DFT results

| Formula | Method | Shortest adsorbate-to-substrate C–Sc bond distance [Å] | Shortest adsorbate-to-substrate C–Al bond distance [Å] | d_max(C-C) within the adsorbate [Å] |
|---|---|---|---|---|
| adsorbate cyclo[CH2CH2CHCHCH] on an Al3Sc(111) slab with Al and Sc both in the terminating layer | rev-vdW-DF2 | 2.43 | 2.25 | 1.55 |